Sr5Si4 [C2/m], (010) face, 4.8 Å thick by r2SCAN → density of states within about 0.2 eV of the Fermi energy 0.575 states/eV per atom
SrAu4CuGa2 [R-3m], (10-10) surface, 6.3 Å film by HSE06 → density of states within about 0.2 eV of the Fermi energy 0.325 states/eV per atom
YbAl2Si2 [P-3m1], (11-20) surface, 16.5 Å film by HSE06 (remark: doubtful) → density of states within about 0.2 eV of the Fermi energy 0.057 states/eV per atom
TiCoGe, (10-10) film, about 10 Å thick (on the ordered crystal's own axes), with Pd for the outermost Co by PBEsol → density of states within about 0.2 eV of the Fermi energy 0.874 states/eV per atom
La5YIn6 [Immm], (001) face, 8.2 Å thick by r2SCAN → density of states within about 0.2 eV of the Fermi energy 1.066 states/eV per atom
BaAg5Ga2 [Immm], (010) face, 11.3 Å thick by HSE06 (remark: doubtful) → density of states within about 0.2 eV of the Fermi energy 0.460 states/eV per atom
Si4C3Sn [R3m], (11-20) face, 6.6 Å thick by PBEsol → density of states within about 0.2 eV of the Fermi energy 0.199 states/eV per atom
Hf3CuC [Cmcm], (110) face, 9.5 Å thick by HSE06 → density of states within about 0.2 eV of the Fermi energy 0.508 states/eV per atom
SrPtCuAs2 [P4/nmm], (100) surface, 6.5 Å film by HSE06 → density of states within about 0.2 eV of the Fermi energy 0.403 states/eV per atom
Zr5C2N3 [I4/mmm], (110) surface, 6.9 Å film by PBEsol → density of states within about 0.2 eV of the Fermi energy 0.272 states/eV per atom
Mg3In2Ga, (010) film, about 14 Å thick ({110} on the underlying tetragonal axes), with Pb for the outermost Ga by HSE06 (remark: doubtful) → density of states within about 0.2 eV of the Fermi energy 0.399 states/eV per atom
dinickel boride [Pnma], (010) face, 9.6 Å thick by HSE06 → density of states within about 0.2 eV of the Fermi energy 0.309 states/eV per atom
ScTiPd2 [P4/mmm], (110) face, 8.9 Å thick by LDA → density of states within about 0.2 eV of the Fermi energy 1.137 states/eV per atom
Pd4Ag5 [I4/mmm], (001) face, 4.0 Å thick by LDA (remark: doubtful) → density of states within about 0.2 eV of the Fermi energy 0.577 states/eV per atom
YbNi2Si2 [I4/mmm], (100) face, 5.8 Å thick by PBEsol → density of states within about 0.2 eV of the Fermi energy 1.483 states/eV per atom
CoTi2Si2 [P4/mbm] by HSE06 → density of states within about 0.2 eV of the Fermi energy 0.295 states/eV per atom
TaV5W6 [Immm], (001) surface, 6.5 Å film by HSE06 → density of states within about 0.2 eV of the Fermi energy 0.788 states/eV per atom
TiCo2Al3 [P4/mmm], (110) surface, 7.9 Å film by r2SCAN → density of states within about 0.2 eV of the Fermi energy 0.421 states/eV per atom, spin polarization near the Fermi level 2.63 %, maximum local spin moment 1.257 μ_B
BaCu2Al, (10-10) slab, film thickness ~7 Å, plane indexed on the ordered lattice, Ag replacing the outermost Cu atoms by HSE12s (remark: doubtful) → density of states within about 0.2 eV of the Fermi energy 0.478 states/eV per atom
Ru3Co2Cu [Amm2], (010) surface, 6.6 Å film by r2SCAN (remark: doubtful) → density of states within about 0.2 eV of the Fermi energy 0.883 states/eV per atom, spin polarization near the Fermi level -9.48 %, maximum local spin moment 2.100 μ_B
YPdBC [P4/nmm], (100) face, 7.4 Å thick by r2SCAN → density of states within about 0.2 eV of the Fermi energy 0.249 states/eV per atom
MoCo2Pt, (100) slab, around 7 angstroms thick, outermost cobalt swapped out for nickel by PBEsol → density of states within about 0.2 eV of the Fermi energy 1.132 states/eV per atom, spin polarization near the Fermi level -10.99 %, maximum local spin moment 0.872 μ_B
TaNbC2 [P4/nmm], (100) face, 7.9 Å thick by HSE06 → density of states within about 0.2 eV of the Fermi energy 0.272 states/eV per atom
ZrTaRu, (110) slab, around 11 angstroms thick, outermost ruthenium swapped out for iron by LDA → density of states within about 0.2 eV of the Fermi energy 0.889 states/eV per atom
PdAg [P-6m2], (11-20) face, 8.4 Å thick by r2SCAN (remark: doubtful) → density of states within about 0.2 eV of the Fermi energy 0.710 states/eV per atom
TiMo2Al2, (100) slab, film thickness ~10 Å, plane indexed on the ordered lattice, Pt replacing the outermost Al atoms by r2SCAN → density of states within about 0.2 eV of the Fermi energy 0.865 states/eV per atom
Ti2W [I4/mmm], (110) face, 13.5 Å thick by HSE06 → density of states within about 0.2 eV of the Fermi energy 1.002 states/eV per atom
Ru5Ir4 [I4/mmm], (100) face, 12.1 Å thick by PBEsol → density of states within about 0.2 eV of the Fermi energy 1.139 states/eV per atom
WReO6 [Amm2], nanosheet, N = 2 layers by r2SCAN+rVV10 → density of states within about 0.2 eV of the Fermi energy 0.275 states/eV per atom
Hf2TiCrC4 [C2/m], (010) face, 7.8 Å thick by HSE06 → density of states within about 0.2 eV of the Fermi energy 0.099 states/eV per atom, spin polarization near the Fermi level -32.98 %, maximum local spin moment 2.088 μ_B
MgYPt2Si2 [P-3m1], (11-20) surface, 10.5 Å film by HSE06 → density of states within about 0.2 eV of the Fermi energy 0.383 states/eV per atom
TaMoSe4 [Pmma], nanosheet, N = 3 layers by r2SCAN+D3(BJ) → density of states within about 0.2 eV of the Fermi energy 0.533 states/eV per atom